DFT results

## TDMAHf + clean TiC(100) adsorption system, coverage 0.82 per nm², intact
r2SCAN+rVV10 results
shortest bond from adsorbate N to surface Ti: 2.28 Å
shortest bond from adsorbate Hf to surface C: 2.42 Å
largest change in Hf-N bond length on adsorption: 0.165 Å
largest change in C-N bond length on adsorption: 0.025 Å
largest change in C-H bond length on adsorption: -0.013 Å

## SiH3N(CH3)2 on Si/Ti-terminated Ti5Si3(0001)
rev-vdW-DF2 results
remark: the program warned about an electronic state
shortest bond from adsorbate N to surface Ti: 2.21 Å
shortest bond from adsorbate Si to surface Ti: 2.58 Å
shortest bond from adsorbate H to surface Ti: 1.85 Å
C-N bond length within the adsorbate: 1.49 Å
N-Si bond length within the adsorbate: 1.86 Å
longest Si-H bond length within the adsorbate: 1.66 Å